Computed values

| Formula | Symmetry | Case | Theory | Remark | Result |
|---|---|---|---|---|---|
| V_O–F complex near the a-SiO₂/a-InGaZnO₄ interface, model 2 | - | within non-crystalline SiO₂, 1.7 Å from interface no. 1 | DFT-HSE06 | one site in one model | net spin moment of the cell at charge +1 0.00 μ_B; nearest-neighbour distance of the F atom (F–Si), q = +1 1.697 Å; intrinsic atomic orbital charge, F atom, q = +1 -0.47 e |
| hydrogen interstitial (H_i) in amorphous Ga-Zn oxide with Ga:Zn = 1:1 | - | charge state -1, H bonded to Zn (1.68 Å) and Ga (1.80 Å), closest O 2.51 Å away from H | DFT-r2SCAN | a learned potential made the glass; this method's wavenumbers just missed their lab check | ω_max of H (harmonic) 1431 cm^-1; H Bader charge -0.46 e |
| tetragonal Cd1 La2 Rh2 | P4/mbm | r2SCAN lattice parameters and atomic positions | HSE06 + Boltzmann transport with a constant mean free path | the same calculation in r2SCAN missed its lab check | initial slope dρ_H/dB of the ordinary Hall resistivity for B ∥ a at 295 K (negative if electron-like) -1.91 ×10⁻¹⁰ m³/C; ordinary weak-field Hall coefficient at 295 K with the field along the c axis (negative for electron-like carriers) -6.38 ×10⁻¹⁰ m³/C; direction-averaged ordinary low-field Hall coefficient RH at 295 K (negative for electrons) -3.40 ×10⁻¹⁰ m³/C |
| gaseous ZnClBr⁻ | - | doublet, anion of: bromochlorozinc | ωB97X-D3(BJ) | - | Zn–Cl separation 2.274 Å; Zn–Br separation 2.429 Å; bromine–zinc–chlorine angle 117 deg |
| Ru(0001) (clean surface) | - | reaction Ta(NMe2)5 → C10H29N5Ta* + H* (by C-H scission; Ta(NMe2)5 = pentakis(dimethylamido)tantalum) at a full inhibitor layer of aniline (bound by aniline → C6H6N* + ½ H2; 1.9 per nm²), less one molecule per cell,, 1.57 nm² surface unit cell | r2SCAN+rVV10 | not checked against measurements | ΔE‡ relative to the separated reactants -0.89 eV; ΔE‡ (from the adsorbed state) 0.50 eV; TS energy on the inhibited surface relative to that on the uninhibited surface, each at its best site 1.25 eV; reaction energy before product desorption, relative to the separated reactants -1.92 eV |
| HNMe2 adsorbed on Si(100)-(2×1), with one F on each dimer atom | - | coverage 0.85 per nm², intact | r2SCAN+rVV10 | - | distortion energy of the surface on adsorption 1.01 eV; E_def(adsorbate) 0.06 eV; adsorbate-surface interaction energy relative to the deformed fragments -1.88 eV; nonlocal correlation contribution to the adsorption energy (dispersion) -0.36 eV |
| InGaZnO₄ in the amorphous state | - | O atom (bonded to 1 In, 1 Ga and 1 Zn; 3.19 Å from the defect) at interstitial H (charge -1; as H on metal; nearest metals Zn at 1.7 Å, Zn at 1.7 Å, Zn at 2.6 Å, Zn at 2.8 Å and Zn at 3.3 Å) | DFT-r2SCAN | not checked against measurements; a learned potential made the glass; usually not the lowest form at this charge; includes a lasting rearrangement of the glass; without the cell's charged background, about 0.2 eV higher per unit of positive charge; with the core hole its sign may differ | initial-state chemical shift of the O 1s binding energy from its mean in the defect-free film -0.40 eV; O 1s BE shift (initial state only, same atom, defective minus pristine) 0.03 eV |
| an isolated pair of neutral K and Lu atoms | - | lowest electronic state found, relative to the separate atoms | scalar-relativistic CCSD(T) | not checked against measurements | potential energy of interaction with the atoms 0.45 Å apart 2509.1 eV; potential energy of interaction with the atoms 0.5 Å apart 1787.0 eV; potential energy of interaction with the atoms 0.6 Å apart 973.6 eV; potential energy of interaction with the atoms 0.7 Å apart 573.7 eV; potential energy of interaction with the atoms 0.8 Å apart 350.3 eV; potential energy of interaction with the atoms 0.9 Å apart 218.7 eV |
| the aqueous equilibrium [Bi(H2O)8]³⁺ + C3H4N2 ⇌ [Bi(C3H4N2)(H2O)7]³⁺ + H2O | - | ligand, in any protonation state: pyrazole | LC-ωPBE-D3(BJ)/SMD//B3LYP-D4 with no outer waters | the same calculation in ωB97M-V/SMD missed its lab check; the method's mean absolute error on like measurements is 8.8 log units | base-10 logarithm of the binding constant K at 25 °C 1.8 |
| amorphous Al₂O₃ surface bearing 7.2 OH groups per nm² | - | bis(cyclopentadienyl)dihydridomolybdenum adsorbed on a full inhibitor layer of (dimethylamino)trimethylsilane (bound by SiMe3(NMe2) + H* → SiC3H9* + C2H7N; 2.7 per nm²), 1.11 nm² slab cell, gas phase at 10 Pa | transition-state theory on r2SCAN+rVV10 | not checked against measurements; one patch of a glass that a learned potential made; the slab has a lower form; with estimated vibrations | log10 θeq of the intact molecule at 250 °C, neglecting reactions -7.8 |
| O vacancy near the interface of SiO₂-on-Si(001) (structure model 2) | - | 0.3 Å into the amorphous SiO2 from interface 1, total charge +1, reaction: among the atoms of Si-H-Si, a step that breaks Si-H and forms Si-Si and O-H | HISS | one path at one site in one model; not checked against measurements | reaction energy, ΔE 1.06 eV |
| hexagonal P1 Pt1 Y1 | P6̄m2 | r2SCAN lattice parameters and atomic positions | DFT-HSE06 | - | product of bulk resistivity and electron mean free path for current along a, with constant mean free path 19.5 ×10⁻¹⁶ Ω m²; ρ₀λ product along c (constant mean free path approximation) 16.7 ×10⁻¹⁶ Ω m²; resistivity × mean free path (constant MFP, based on direction-averaged conductivity) 18.4 ×10⁻¹⁶ Ω m² |